First-principles data

Formula  Symmetry  Case  Method  Remark  Result
monoclinic ZrO2  P2_1/c, monoclinic  Au dopant on a Zr site, net spin moment: 1 μB for charge +2, 0 μB for charge +1, metastable defect configuration for charge +1  DD-r2SCAN  the host also self-traps holes; from an extrapolated curve; such barriers missed their lab check, and real ones can be far lower  classical capture barrier from the configuration-coordinate curves (hole capture at charge +1) 0.03 eV; Marcus capture barrier (hole capture at charge +1) 0.04 eV
4H-SiC  -  Al dopant on a Si site paired with F in an interstitial position, Si_h site, net magnetic moment 0 μB at q = 0 and 1 μB at q = -1, not the lowest-energy form but a metastable one at q = 0  HSE06  one charge is never the lowest (negative U); the carrier changes its orbital on the way; one vibration describes it poorly; from an extrapolated curve; such barriers missed their lab check, and real ones can be far lower  classical capture barrier from the configuration-coordinate curves (electron capture at charge 0) 1.08 eV
beta-Si3N4  P6_3/m, hexagonal  H in an interstitial position paired with H in an interstitial position, net spin moment: 1 μB for charge -1, 0 μB for charge -2, metastable defect configuration for charge -2  HISS  one charge is never the lowest (negative U); a lower electronic state was found; the pair isn't bound at some charges; such barriers missed their lab check, and real ones can be far lower  classical capture barrier from the configuration-coordinate curves (electron capture at charge -1) 0.27 eV; Marcus capture barrier (electron capture at charge -1) 0.25 eV; Marcus capture barrier (hole capture at charge -2) 2.35 eV
diamond cubic Si  -  substitutional Ge paired with Cl in an interstitial position, total magnetic moment 0 μB for q = +1 and 1 μB for q = 0  r2SCAN  the pair isn't bound at some charges; depends on the cell's size; from an extrapolated curve; such barriers missed their lab check, and real ones can be far lower  classical capture barrier from the configuration-coordinate curves (electron capture at charge +1) 0.01 eV